Calculated properties

rev-vdW-DF2 predicts that the band of the symmetric Ru-C stretch of CH bonded to two C and Ru (mixed with the skeletal bend at Ru bonded to seven C and O; one mode per cell) at the reacting site before the step O-Ru(C5H5)(CO)2* + H2O → O-Ru(OH)(CO)2* + CpH (earlier: RuCpEt(CO)2 binds at O-H and loses Et as C2H6) on hydroxylated α-cristobalite SiO2(101) (single silanols, 4.9 OH/nm²) (cell area 1.6 nm²) (remark: such values missed their lab check in r2SCAN+rVV10; less sure, as it couples to atoms that were held) has a harmonic wavenumber of 304 cm-1.
rev-vdW-DF2 gives the band of the up-and-down vibration of H bonded to three Mo (mixed with the in-plane vibration of H bonded to three Mo; one mode per cell) at the reacting site after the step H2S → SH* + H* (H2S dissociates at a bond to H) on Mo(110) with O occupying threefold hollows at half-monolayer coverage, (2×1) (cell area 1.1 nm²) (remark: not checked against measurements; the product may have lower forms) an infrared intensity (per cell, field normal to the surface) of 0.4 km/mol.
HISS predicts that an H at an O vacancy site in amorphous In Sn oxide with In and Sn in the atomic ratio 9:1 (remark: a learned potential made the glass; not checked against measurements) has a standard deviation over sites of the reaction energy per H of filling the vacancy from H2 gas (charge 0 when empty and +1 when filled, Fermi level at the conduction band minimum) of 0.30 eV and a standard deviation over sites of the reaction energy per H of filling the vacancy from H2 gas (charge +2 when empty and +1 when filled, Fermi level at the conduction band minimum) of 0.32 eV.
r²SCAN predicts that the Be–B complex (Be_Ga–B_Ga) in α-gallium nitride (charge 0, Cs symmetry, atom: the defect's Be, with 3 N as neighbours) has a single-atom (Einstein) wavenumber (stiffest axis, with all other atoms held) of 681 cm-1, a single-atom (Einstein) wavenumber (middle axis, with all other atoms held) of 662 cm-1 and a single-atom (Einstein) wavenumber (softest axis, with all other atoms held) of 476 cm-1.
one-shot HSE06 on r2SCAN+rVV10 orbitals and geometries predicts that a substrate-free film of 6 cation layers cut parallel to (100) from crystalline GeO2 of the α-PbO2 structure type (Pbcn) (indices for (a, b, c) = (4.3, 5.3, 4.8) Å, 1 H2O(ads) per 25 Å² on each side) (remark: not checked against measurements; sensitive to the arrangement of H; the k-mesh can miss a band edge) has an electron affinity (from the bulk band edge, mean of both faces) of 5.02 eV.
HISS gives a regular Ge-Si bond adjacent to the SiO2/Ge(001) interface (mixed Ge/O/Si coordination (2/1/1), 0.2 Å inside a-SiO2 from interface 2) (remark: one site in one model; one charge is only metastable; includes a wider rearrangement of the stack; the defect moves or rebonds away from this site; a lower state of another sort isn't counted; not converged with the cell's size; the same calculation in HSE06 missed its lab check) a transition level above valence band of Ge (+2/0) of -0.05 eV.
PBEsol with a finer k-mesh on r2SCAN+rVV10 geometries predicts that an orthorhombic (Pca2_1) ZrO2(001) ferroelectric capacitor with W(110) electrodes at zero bias (8 cation planes thick, bcc W strained to fit the film, abrupt single-domain model, polarization counted from cubic fluorite, with 1/2 N added for each outermost cation at its top interface, polarized away from the top interface) (remark: not checked against measurements; includes any change in the interface's reconstruction) has an energy change from the stoichiometric interface (relative to N2 at 0 K, uncorrected) of -2.17 eV per N added.
RPBE on r2SCAN geometries predicts that Sb replacing Al (Sb_Al) in Mo3Al (Pm-3n) (remark: not checked against measurements) has a solution energy (against bulk Sb and bulk Al) of 1.27 eV.
HSE06-D3(BJ)//r2SCAN+rVV10 predicts that the ligand transfer F* + GaCl3 → Cl* + GaFCl2, which hands Cl to a top In atom (originally bonded to 3 O and 3 F) on F-covered bixbyite In2O3(111) with 3.4 F atoms per nm² (1.78 nm² surface cell) (remark: r2SCAN+rVV10 missed its lab check on barriers; a higher saddle may lie on the way; the reagent may bind far more strongly at the surface's O) has an activation barrier (from the adsorbed state) of 1.22 eV.
HISS predicts that N_O with added H near the a-Al2O3/a-InGaZnO4 interface (z = 6.5 Å into amorphous InGaZnO4, with z = 0 at interface 1) (remark: one site in one model; includes a wider rearrangement of the stack; an unsure charge correction; its depth differs with its charge; the passivant doesn't stay bonded at the defect; not checked against measurements) has a binding energy (positive if bound) relative to a free H atom (charge +5 before and after) of 2.79 eV, a binding energy (positive if bound) relative to a free H atom (Fermi level at the VBM of amorphous InGaZnO4) of 5.38 eV and a binding energy (positive if bound) relative to a free H atom (Fermi level at mid-gap of amorphous InGaZnO4) of 3.60 eV.
r2SCAN on r2SCAN+rVV10 geometries predicts that a C atom (in C6H18N3Si; bonded to 3 H and N; 3.9 Å above the adsorbate-free surface's top heavy atom) of reacted SiH(NMe2)3 (split into C6H18N3Si (on Ta) and H (on Ta)) on bare (110)-oriented tantalum surface (at a coverage of 0.81/nm²) (remark: other products may be lower) has a Bader charge of C (ground state) of 0.41 e, a Bader charge of C (with the core hole, counting its charge) of -0.78 e and an adsorbate's gain of Bader electrons with the core hole (which overstates the charge transfer) of 0.48.
r²SCAN gives the Ti–Al complex (Ti_Hf–Al_Zr) in ordered Hf0.5Zr0.5O2 (Pc) (defect with net charge -1 in the polar orthorhombic polymorph, (001) planes occupied alternately by hafnium and zirconium) (remark: such values missed their lab check) an initial-state O 1s binding-energy shift from the perfect crystal (one atom 1.3 Å from the defect's centre) of -0.49 eV, an initial-state O 1s binding-energy shift from the perfect crystal (one atom 1.7 Å from the defect's centre) of -0.40 eV, an initial-state O 1s binding-energy shift from the perfect crystal (one atom 2.3 Å from the defect's centre) of 0.11 eV, an initial-state O 1s binding-energy shift from the perfect crystal (one atom 2.4 Å from the defect's centre) of -0.37 eV, an initial-state O 1s binding-energy shift from the perfect crystal (one atom 2.6 Å from the defect's centre, the lower in value of 2 sorts there) of -0.55 eV and an initial-state O 1s binding-energy shift from the perfect crystal (one atom 2.6 Å from the defect's centre, the higher in value of 2 sorts there) of 0.16 eV.